Simulation summary

Calculations on ferroelectric orthorhombic (Pca2_1) HfO2 with 3.12% uncompensated oxygen vacancies (per O site) ((111) film at -2% biaxial strain, Hf32O62 cell, uniform polarization reversal through the tetragonal structure) with LDA (remark: not checked against measurements) yield an energy barrier to polarisation reversal, ΔE_b of 67.0 meV per formula unit, an end-point energy difference of the switching path (final minus initial) at fixed dopant arrangement of -1.0 meV per formula unit and a P_s along c (ΔP/2) of 62.5 μC cm⁻². Calculations on the reaction N-H* + SiH4 → N-SiH3* + H2 on amorphous Si2N2O with 1.7 NH2, 3.4 OH and 3.4 NH per nm² (1.18 nm² cell) with ωB97M-V//r2SCAN+rVV10 (remark: not checked against measurements; its edge-sharing tetrahedra may be unusually reactive; one patch of a glass that a learned potential made; the slab has a lower form) yield a reaction energy before product desorption, relative to the separated reactants of -0.52 eV, a reaction energy between isolated reactants and isolated products of -0.45 eV and a by-product desorption energy of 0.07 eV. Calculations on the reaction Si (adatom) + Ge (top layer) → Si (top layer) + Ge (adatom) (incorporation of an adatom) on clean Si(001)-2×1, with its top layer of Ge (2.36 nm² cell) with r2SCAN+rVV10 yield a mean adatom–host bond distance for silicon of 2.42 Å and an average distance from the top-layer Si atom to its bonded host neighbors of 2.42 Å. Calculations on the gas-phase dissociative electron attachment e⁻ + PH2(NEtMe) → PH2 + NEtMe⁻ with r2SCAN-D4//ωB97X-D3(BJ) (remark: not checked against measurements) yield a thermochemical onset at 0 K of 1.94 eV. With r2SCAN, we obtain for an O atom (bonded to 1 In, 2 Ga and 1 Zn; 2.55 Å from the defect) at an O vacancy holding two H (charge +2; as one H on metal and a hydroxyl; the missing O was bonded to 2 Ga and 1 Zn; nearest metals Ga at 1.8 Å, Ga at 1.9 Å, Zn at 2.1 Å, Ga at 2.5 Å and Ga at 3.7 Å) in non-crystalline In–Ga–Zn oxide with [In]:[Ga]:[Zn] = 2:1:1 (remark: not checked against measurements; a learned potential made the glass; without the cell's charged background, about 0.2 eV higher per unit of positive charge; with the core hole its sign may differ) a ΔE_B(O 1s, initial state) with respect to the pristine-film O average of 0.52 eV and an O 1s binding energy shift without final-state effects, relative to the same atom in the absence of the defect of 0.16 eV. With ωB97M-V//r2SCAN+rVV10, we obtain for the etch reaction MgF2(s) + pyridine(g) → MgF2(py)(g) (py = pyridine) of bulk crystalline MgF2 [P42/mnm] (remark: only r2SCAN+rVV10 has a lab check's verdict) an overall reaction energy per atom removed of 2.74 eV. Calculations on the reaction Al(CH3CH(CH2)CH3)3Br* + TiBr3* → Al(CH3CH(CH2)CH3)2Br* + Ti(CH3CH(CH2)CH3)Br3* on Al-terminated γ-TiAl(110) with harmonic transition-state theory on r2SCAN+rVV10//rev-vdW-DF2 (remark: the same calculation in rev-vdW-DF2 missed its lab check on barriers; the energy of spin polarization is rev-vdW-DF2's; the slab's lower magnetic state isn't used) yield a common logarithm of the rate constant of the forward reaction in s⁻¹ per site, at 200 °C and unit coverages of 3.6, a common logarithm of the rate constant of the forward reaction in s⁻¹ per site, at 300 °C and unit coverages of 5.0 and a common logarithm of the rate constant of the forward reaction in s⁻¹ per site, at 400 °C and unit coverages of 6.1. With r2SCAN on HSE06 geometries, we obtain for a missing Ga atom complexed with O incorporated on the As sublattice in zincblende GaAs (charge -1, spin 1/2, about Cs symmetry, nucleus: As with 4 Ga at 2.45 to 2.47 Å, 4.16 Å from the atom with the most spin, mean of 2 alike, the lower in isotropic coupling's size of 2 such) (remark: rough, as it's sensitive to the k-mesh) an eQV_zz/h at the ⁷⁵As nucleus of 9.07 MHz. With r2SCAN on r2SCAN+rVV10 geometries, we obtain for one CO molecule in BPSG oxide with atomic ratios B/Si = 3/14 and P/Si = 2/14 (simulation cell Si28B6P4O75) (remark: not checked against measurements; the glass is a bond-switching model) an incorporation energy at the lowest-energy site (relative to the isolated gas species, negative if bound, median of 5 supercells) of -0.05 eV. With rev-vdW-DF2, we obtain for the reaction Mo(N(CH3)2)* + O* → Mo(CH3NCH2)* + OH* on Mo(321) (remark: this method missed its lab check) a barrier height from the separately adsorbed reactants of 1.23 eV. With PBEsol on HSE06 geometries, we obtain for interstitial N next to interstitial N in monoclinic HfO2 [P21/c] (charge -1, spin 1/2, about Ci symmetry, nucleus: Hf with 7 O at 2.04 to 2.28 Å and 1 N at 2.43 Å, 2.43 Å from the atom with the most spin, mean of 2 alike) a local spin population from Voronoi analysis of 0.029 electrons. Calculations on monoclinic (P21/c) Hf0.5Zr0.5O2 with Gd on 6.25% and Ga on 6.25% of cation sites and compensating vacancies on 3.12% of O sites (fully relaxed, single Hf14Zr14Gd2Ga2O62 SQS) with HSE06 yield an average clamped static dielectric constant of 18.4, a smallest principal component of the clamped static dielectric tensor of 15.8, an intermediate principal component of the static permittivity tensor (clamped) of 19.1 and a maximum principal static dielectric constant, strain-clamped of 20.2. Calculations on Mg replacing Ga, plus added H, near the interface of an amorphous Al2O3 layer on amorphous InGa3Zn2O8 (2.3 Å into the a-InGa3Zn2O8 from interface 1) with HSE06 (remark: one site in one model; not checked against measurements) yield an E_bind (> 0 if bound) relative to interstitial H 5.5 Å into amorphous InGa3Zn2O8, E_F at VBM (a-InGa3Zn2O8) of -0.56 eV, an energy to release H to an interstitial site 5.5 Å into amorphous InGa3Zn2O8, Fermi level at mid-gap of amorphous InGa3Zn2O8 of 0.40 eV and an E_B, positive when bound, relative to interstitial H 5.5 Å deep in amorphous InGa3Zn2O8, E_F = E_CBM of amorphous InGa3Zn2O8 of 0.40 eV. Calculations on a C atom (in C7H15N2, which has no bond to the surface; bonded to 3 H and N; one of 2 alike) of reacted N,N'-dimethyl-2,4-pentanediimine (enamine) (turned into C7H15N2 (with H from the slab, with no bond to the surface)) on SiO2(101) (α-cristobalite, single SiOH: 4.9 nm⁻²) (surface concentration Γ = 0.61 nm⁻²) with HSE06 ΔSCF on r2SCAN+rVV10 geometries (remark: not checked against measurements; other products may be lower) yield a core-level C 1s binding-energy shift (relative to C bonded to 3 H and N in gaseous Hnacnac, 1.45 Å from its heavy neighbour) of 1.11 eV. Calculations on oxygen vacancy in amorphous In–Ga–Zn–O (In:Ga:Zn = 1:2:1) (independent structural model 7 with 171 atoms) with HSE06 (relaxed in HSE06) + transition-state theory with r2SCAN prefactors (remark: a learned potential made the glass; not checked against measurements) yield an activation energy of diffusion for the defect in the +2 charge state, 100–400 °C of 1.78 eV and a log10 D_0 (cm²/s), q = +2, 100–400 °C of -1.8. With transition-state theory on ωB97M-V//r2SCAN+rVV10 with a CCSD(T) cluster correction, we obtain for the reaction Si2H6(g) + H* → SiH3* + SiH4(g) (exchange with a surface group; the molecule's Si atom gives one of its own H atoms to the leaving group, and takes the surface's) at a surface Si atom on Si0.75Ge0.25(001) 2×1, H-covered, strained to Si, −1.0% (A = 2.36 nm² per surface cell) (remark: not checked against measurements; one random arrangement of the alloy) a log10 of the rate constant in s⁻¹ from the adsorbed state at 800 °C of 3.2 and a log10 of the rate constant in s⁻¹ from the adsorbed state at 1000 °C of 4.7.